[r2SCAN meta-GGA] Ti3Ir2Pd [P4/mmm]: Pd atomic magnetic moment μ(Pd) = 0.03 μ_B